First-principles data

PBEsol0 predicts that Fe(Si) (site 2 of 3) in monoclinic SnSi3Ge4 in C2 (1-in-12 replacement) has a calculated occupied-unoccupied gap of 0.000 eV, a total spin moment m_s of the cell of 2 μ_B and a maximum atom-resolved spin moment of 2.685 μ_B.
DFT-PBEsol predicts that P(Ge) in alpha-germanium (3.12% P doping) has a calculated occupied-unoccupied gap of 0.000 eV.
DFT-PBE predicts that Ge(In) (site 1 of 2) in tetragonal In3GaAl2Sb6 in P-4m2 (1-in-6 replacement) has a calculated occupied-unoccupied gap of 0.000 eV.
DFT (LDA) predicts that a neutral Mo-on-S antisite (next to 3 Mo) in MoWS4 in P-6m2 (under -1% of biaxial strain in the (0001) plane, 24-atom cell) has a calculated occupied-unoccupied gap of 0.000 eV.
DFT-PBE predicts that Ge(Si)^{0} in trigonal SiGe in P-3m1 (36-atom simulation cell) has a calculated occupied-unoccupied gap of 0.024 eV.
PBE0 predicts that 2H graphite (carbon) has a calculated occupied-unoccupied gap of 0.000 eV.
HSEsol gives F(i)^{0} in stishovite (silicon(IV) oxide) (24-atom simulation cell) a calculated occupied-unoccupied gap of 3.431 eV, a total spin moment m_s of the cell of 1 μ_B and a maximum atom-resolved spin moment of 0.600 μ_B.
DFT-PBE predicts that Sb(Si) in B20 rhodium monosilicide (1-in-16 replacement) has a calculated occupied-unoccupied gap of 0.000 eV.
PBEsol+D3(BJ) predicts that Cl(O) (site 2 of 4) in rhombohedral CdZn2O3 in R3 (1-in-12 replacement) has a calculated occupied-unoccupied gap of 0.000 eV.
DFT-HSE06 predicts that rhombohedral VS2O8 in R3 has a calculated occupied-unoccupied gap of 1.534 eV and a maximum atom-resolved spin moment of 0.873 μ_B.
HSE06@PBE predicts that N(O) (site 3 of 3) in orthorhombic ditantalum pentoxide (Ta2O5) in Cmmm (10% N doping) has a calculated occupied-unoccupied gap of 2.377 eV, a total spin moment m_s of the cell of 1 μ_B and a maximum atom-resolved spin moment of 0.240 μ_B.
revPBE+D3(BJ) predicts that V(Al)^{0} in orthorhombic In2AlN3 in Cmc21 (24-atom simulation cell) has a calculated occupied-unoccupied gap of 0.000 eV.
PBE0 gives In(Mg) (site 2 of 2) in rhombohedral Mg2Zn3S5 in R3m (1-in-8 replacement) a calculated occupied-unoccupied gap of 0.000 eV.
DFT-PBEsol predicts that an isolated sheet of tantalum iridium tetratelluride (TaIrTe4) has a calculated occupied-unoccupied gap of 0.000 eV.
B3LYP gives Ga(Ge) (site 2 of 7) in trigonal Ge7Si in P3m1 (14.3% Ga doping) a calculated occupied-unoccupied gap of 0.000 eV.
GFN1-xTB (tight binding) predicts that V(S)^{0} (site 3 of 5) in monoclinic W3MoS5Se3 in Cm (24-atom simulation cell) has a calculated occupied-unoccupied gap of 0.188 eV.
DFT (LDA) gives Hg2Zn2S3Se in P3m1 a calculated occupied-unoccupied gap of 0.000 eV.
PBE+D3 gives V(O)^{0} in monoclinic Sb2OTe2 in C2/m (30-atom simulation cell) a calculated occupied-unoccupied gap of 0.000 eV.
DFT-PBEsol gives V(S)^{0} in cubic SnOS in P213 (24-atom simulation cell) a calculated occupied-unoccupied gap of 0.189 eV.
GFN1-xTB (tight binding) predicts that Ta(Zr) in monoclinic zirconium(IV) selenide (ZrSe2) in P21/c (25% Ta doping) has a calculated occupied-unoccupied gap of 0.000 eV.
DFT-PBE gives a neutral Ge vacancy in SnSi3CGe3 in R3m (32-atom cell) a calculated occupied-unoccupied gap of 0.000 eV.
LAK predicts that a neutral Y vacancy (site 2 of 2) in YScInN3 in Cmmm (24-atom cell) has a calculated occupied-unoccupied gap of 0.000 eV.
DFT-PBEsol gives Pb(Se)^{0} (next to 4 Pb and 2 Sn) in tetragonal SnPbSe2 in P4/mmm (32-atom simulation cell) a calculated occupied-unoccupied gap of 0.000 eV.
DFT-PBE predicts that Cd4Hg2S5Te in P1 has a calculated occupied-unoccupied gap of 0.000 eV.